{"formula": "La2STeH2", "sg": "No. 164", "case": "+3% uniaxial strain along [1-100], other dimensions held", "xc": "DFT-PBEsol", "remark": "doubtful", "hole effective mass (harmonic mean over directions) [m_e]": 0.661}
{"formula": "Sr2GeO2S2", "sg": "No. 12", "xc": "HLE17", "hole effective mass (harmonic mean over directions) [m_e]": 1.348}
{"formula": "C3IN", "sg": "No. 11", "xc": "rev-vdW-DF2", "hole effective mass (harmonic mean over directions) [m_e]": 1.898}
{"formula": "C2P2O6S2", "sg": "No. 15", "case": "at 6 GPa", "xc": "DFT (LDA)", "remark": "doubtful", "hole effective mass (harmonic mean over directions) [m_e]": 0.993}
{"formula": "Pb2CuInO3S", "sg": "No. 129", "xc": "SG4", "hole effective mass (harmonic mean over directions) [m_e]": 2.091, "median ħω of optical transitions [eV]": 3.819}
{"formula": "Na4HgP2", "sg": "No. 166", "case": "+1.5% uniaxial strain along [0001], other dimensions held", "xc": "DFT (LDA)", "hole effective mass (harmonic mean over directions) [m_e]": 0.651}
{"formula": "Cs4RhO4", "sg": "No. 12", "xc": "DFT (LDA)", "remark": "doubtful: the gap is so narrow that the bands may be inverted", "hole effective mass (harmonic mean over directions) [m_e]": 2.529}
{"formula": "Pb3HgTe4", "sg": "P1", "case": "P1 order with 46% unlike pairs", "xc": "DFT-r2SCAN", "remark": "doubtful", "hole effective mass (harmonic mean over directions) [m_e]": 0.190}
{"formula": "tetragonal WO3", "sg": "No. 130", "xc": "DFT-PBEsol", "remark": "doubtful: the cell's symmetry or starting geometry may have kept it from a lower structure", "hole effective mass (harmonic mean over directions) [m_e]": 1.633}
{"formula": "Sr4Sn3O10", "sg": "I4/mmm", "case": "+2.4% biaxial strain in the (100) plane", "xc": "DFT-r2SCAN", "hole effective mass (harmonic mean over directions) [m_e]": 1.345, "total energy per atom referenced to zero strain [meV atom⁻¹]": 14.48, "⟨σ_∥⟩ (tension positive) [GPa]": 6.832}
{"formula": "h-BN", "sg": "P63/mmc", "case": "-1.5% biaxial strain in the (0001) plane", "xc": "r²SCAN+rVV10", "remark": "doubtful", "hole effective mass (harmonic mean over directions) [m_e]": 0.984}
{"formula": "Mg2Zn3S2Te3", "sg": "No. 160", "case": "-3% uniaxial strain along [1-100], other dimensions held", "xc": "DFT-PBEsol", "hole effective mass (harmonic mean over directions) [m_e]": 0.274, "total energy per atom referenced to zero strain [meV atom⁻¹]": 6.469, "axial stress under uniaxial loading (tensile positive) [GPa]": -2.576}